SrO-terminated tetragonal SrTiO3 (001), originally clean, after adsorbing 14.9 HF per square nanometre, periodic surface cell, 1.21 nm² in area | r2SCAN+rVV10 (remark: a rebuilt layer, which a real surface needn't reach; from a provisional projection) | ⟨ICOHP⟩ of intact O–Sr back bonds before modification (lifted surface O bearing 2 added H) -0.74 eV | ICOHP_avg of retained O–Sr back bonds following the modification step (lifted surface O coordinated by 2 introduced H) -0.83 eV